First-principles data

[transition-state theory on r2SCAN+rVV10] bare Mo(110), reaction aniline → NHPh* + H* (by N-H scission), 1.12 nm² cell, gas at 10 Pa (remark: this method missed its lab check on sticking probabilities; assumes that the H is carried off): log10 of the net turnover frequency in s⁻¹ at 150 °C, neglecting competing reactions = 4.1, log10 of the net turnover frequency in s⁻¹ at 250 °C, neglecting competing reactions = 4.4, log10 of the net turnover frequency in s⁻¹ at 350 °C, neglecting competing reactions = 4.3, log10 of the net turnover frequency in s⁻¹ at 450 °C, neglecting competing reactions = 4.3
[HSE06 on r2SCAN geometries] heavily doped InAs (F-43m) with 3.12% substitution of In by Be ([Be] = 5.6×10²⁰ cm⁻³), non-SOC calculation, ordered array of charge-neutral dopants, undoped r2SCAN+rVV10 cell parameters (remark: not checked against measurements): hole Fermi energy (Ev − EF) with the acceptors replaced by host atoms and their holes compensated by jellium = 0.193 eV
[r2SCAN+rVV10] normal-density SiO2 continuous random network generated by bond switching, reaction Si-O + NH3 → Si-NH2 + H-O of one molecule with one Si-O bond, attack at the Si of one SiO4 unit, 1.61 Å bond taken as typical, leaving O shared by 2 Si with a bridging angle of 146° (remark: this method missed its lab check on reaction energies; the glass is a bond-switching model; other bonds change too): change in Gibbs free energy on reaction at 1 bar per gaseous species and 25 °C = 1.54 eV, change in Gibbs free energy on reaction at 1 bar per gaseous species and 400 °C = 2.17 eV, change in Gibbs free energy on reaction at 1 bar per gaseous species and 900 °C = 2.96 eV
[ωB97M-V without VV10//ωB97X-D3(BJ)] gaseous SnMe3(vinyl), name: trimethyl(vinyl)tin (remark: not checked against measurements): static isotropic electronic polarizability α_iso = 15.5 Å3